Simulation summary

According to HSE06 on r2SCAN geometries, a Ga atom (bonded to 4 O at 1.80 to 1.85 Å) in amorphous InGaZnO4 (cooled at 3 K/ps) (defect-free, quenched sample 4) (remark: such values missed their lab check; a learned potential made the glass) has a quadrupole coupling C_Q of ⁷¹Ga of 11.2 MHz. According to r2SCAN+rVV10, wurtzite-type Al0.67Sc0.33N with gallium substituted on 16.7% of the cation sites ((0001) film at +2% biaxial strain, one quasi-random Al24Sc16Ga8N48 cell) has a mean Born effective charge of Al (perpendicular to c) of 2.66 e, a mean Born effective charge of Al (along c) of 2.77 e, a mean Born effective charge of Sc (perpendicular to c) of 3.00 e, a mean Born effective charge of Sc (along c) of 3.37 e, a mean Born effective charge of Ga (perpendicular to c) of 2.69 e and a mean Born effective charge of Ga (along c) of 2.92 e. According to r2SCAN, Si replacing N at the I_2 fault, (0001) plane, in AlN in P63mc (charge -1) (remark: not checked against measurements) has a segregation energy (on the site nearest the fault plane, negative if bound, from the side of the polar fault on which the guest's energy is lower) of -0.032 eV and a segregation energy (on the lowest site near the fault, negative if bound, from the side of the polar fault on which the guest's energy is lower) of -0.194 eV. According to RPBE, diffusion of the interstitial H in bulk L12 Al3Sc (remark: not checked against measurements) has a migration barrier of 0.14 eV. At the one-shot HSE06 on r2SCAN+rVV10 orbitals and geometries level, a substrate-free film of 14 cation planes cut parallel to (210) from a halite-type MgO crystal (Fm-3m) (bare) (remark: not checked against measurements; the k-mesh can miss a band edge) shows an ionisation energy (mean of both faces) of 6.40 eV, an electron affinity (mean of both faces) of 1.65 eV and a calculated band gap (counting any surface states) of 4.75 eV. According to HISS, Sn on Si's site next to a vacancy of Si in diamond cubic Si in Fd-3m (net spin 2 μB at charge 0 and 1 μB at charge -1) (remark: it has rearranged away from the named sites; the spin is unsure; such barriers missed their lab check, and real ones can be far lower) has a classical capture barrier from the configuration-coordinate curves (electron capture at charge 0) of 0.41 eV and a Marcus capture barrier (electron capture at charge 0) of 0.24 eV. At the r2SCAN level, an Ir substitutional on Hf in monoclinic HfO2 in P21/c (in its lowest form at each charge) (remark: not checked against measurements) shows a transition level above valence band (0/-1) of 2.01 eV, a pressure coefficient of the transition level's height above the valence band (0/-1) of 19 meV/GPa and a pressure coefficient of the transition level's depth below the conduction band (0/-1) of -14 meV/GPa. At the r2SCAN+rVV10 level, Ni-doped monoclinic HfO2 (P21/c) with Ni on 3.12% of cation sites and charge-compensating vacancies on 1.56% of O sites (stress-free, one quasi-random Hf31NiO63 cell) shows a mean Bader charge of Ni of 1.30 e, a mean Bader charge of Hf of 2.72 e and a mean Bader charge of O of -1.36 e. At the r2SCAN+rVV10 level, the Wulff shape of monoclinic (P21/c) Hf0.5Zr0.5O2 (bare, built from the faces (-101), (-111), (001), (010), (011), (100), (101), (110), (111)) (remark: not checked against measurements) shows an area share of the (-111) faces of 45 %, an area share of the (111) faces of 33 %, an area share of the (001) faces of 7 %, an area share of the (100) faces of 3 %, an area share of the (010) faces of 8 % and an area share of the (-101) faces of 1 %. According to PBEsol + Landauer transport, C-for-Si substitution at the (101) twin boundary of MnP-structure NiSi (0.99 solute atoms per nm²) (remark: the same calculation in r2SCAN missed its lab check on pure metals' clean boundaries; a lower structure may exist; may not be converged) has a specific resistance added to the clean boundary's of 0.44 fΩ m², a specific resistance of 2.05 fΩ m², a mean electron reflection probability of 56.4 % and a Landauer conductance per area of 0.2757 ×10¹⁵ S/m². At the RPBE level, CaF2-type CoSi2 shows a lattice constant a of 5.391 Å. In the lab, CoSi2 (Fm-3m) shows a = 5.364 Å (cubic). At the r2SCAN+rVV10 level, the reaction Hf(MeCp)2Me(OMe) → Hf(MeCp)2(OMe)* + Me* (Hf(MeCp)2Me(OMe) = methoxo(methyl)bis(methylcyclopentadienyl)hafnium) on a-Al2O3 (7.2 OH/nm²) (2.22 nm² cell) (remark: one patch of a glass that a learned potential made; other bonds change too; the slab has a lower form) shows a length of the new Hf-O bond in the product of 2.12 Å and a length of the new C-Al bond in the product of 2.00 Å. According to B3LYP-D4/C-PCM with no outer waters, aqueous [AuCl4]⁻ (square planar, singlet) has a highest harmonic wavenumber of 330 cm-1. At the r2SCAN+rVV10 level, a short-circuited Mo(110)/Hf0.5Zr0.5O2(001)/Mo(110) capacitor with a polar Pca2_1 film (8 cation planes thick, ordered alloy, bcc Mo strained to fit the film, abrupt single-domain model, polarization counted from cubic fluorite, with 1/2 O removed and 1/2 N added for each outermost cation at its top interface, polarized away from the top interface) (remark: not checked against measurements; includes any change in the interface's reconstruction) shows an energy change from the stoichiometric interface (relative to O2 and N2 at 0 K, uncorrected) of 2.22 eV per O replaced. According to B2GP-PLYP-D3(BJ)//ωB97X-D3(BJ), the gas-phase dissociative ionization e⁻ + SiH2MeCl → SiH2Cl + CH3⁺ + 2 e⁻ (remark: not checked against measurements) has a thermochemical threshold energy at 0 K of 13.57 eV. According to ωB97X-D3(BJ), gaseous CH2Br2⁺ (doublet, rearranged, cation of: dibromomethane) has a shortest C-H distance of 1.085 Å and a shortest C-Br distance of 1.918 Å. According to a collision-limit estimate on CCSD(T)//PBE0-D3(BJ), the gas-phase reaction NbEt5 → NbEt4 + Et (remark: not checked against measurements) has a log10 of an upper bound on the high-pressure rate constant in s⁻¹ (200 °C) of 0.7, a log10 of an upper bound on the high-pressure rate constant in s⁻¹ (300 °C) of 4.3 and a log10 of an upper bound on the high-pressure rate constant in s⁻¹ (400 °C) of 6.8. At the rev-vdW-DF2 on r2SCAN+rVV10 geometries level, the reaction Si-O + HCl → Si-Cl + H-O of one molecule with one Si-O bond in OH-containing amorphous SiO2 (OH/Si molar ratio 1/6, cell composition Si36O75H6) (mean over 3 typical bonds) (remark: barely checked against measurements; the glass is a bond-switching model; probably about 0.2 eV too low, to judge by coupled cluster on molecules; at some sites the attacked bond doesn't fully break) shows an activation barrier (from the molecule's lowest state beside the bond) of 1.80 eV. At the PBE0-D3(BJ) level, the gas-phase reaction Sn(nacnac)2 → Sn(nacnac) + nacnac (nacnac: N,N'-dimethyl-2,4-pentanediiminato) (remark: not checked against measurements) shows a bond dissociation enthalpy at 298 K of 279.6 kJ/mol and a reaction entropy at 298 K and 1 bar of 245 J/(mol K). According to RPBE//rev-vdW-DF2, Rh(cyclo[CH2CHCHCHCHCH])(MeCp) adsorbed on Rh(111) (remark: the same calculation in rev-vdW-DF2 missed its lab check) has a formation energy (against Rh(s), CH4(g) and H2(g)) of 14.57 eV. At the r2SCAN level, the Cl–N complex (Cl_O–N_O) in baddeleyite (ZrO2) (charge +3, at a 3-fold site of O, C1 symmetry, local vibrational mode: the only one, mainly a stretch of O-N) (remark: its lab check passed, but had no case like this) shows a harmonic wavenumber of 1010 cm-1, a harmonic wavenumber (¹⁵N in place of ¹⁴N at the defect's N) of 991 cm-1 and a harmonic wavenumber (¹⁸O in place of ¹⁶O at an O 1.38 Å from the defect's N) of 985 cm-1. At the RPBE//r2SCAN+rVV10 level, initially pristine wurtzite-phase ZnO (10-10) after 1 O → 2 Cl exchange at 4.5 O per nm² (1.34 nm² cell) (remark: a rebuilt layer, which a real surface needn't reach) shows a shift of the vacuum level from the unmodified surface (against the potential deep in the slab) of 0.74 eV. According to r2SCAN, a Sn substitutional on Ga in alpha-Ga2O3 in R-3c has a Bader charge of the Sn atom (defect charge +1) of 2.58 e. At the PBEsol on rescaled r2SCAN geometries level, the Mo-O pair (Mo on Cu's site and interstitial O) in Cu in Fm-3m (108-site supercell, 4.12 Å apart, sharing 1 host neighbour, O beside 6 Cu) (remark: not checked against measurements) shows a binding energy (positive if they attract) of 0.055 eV.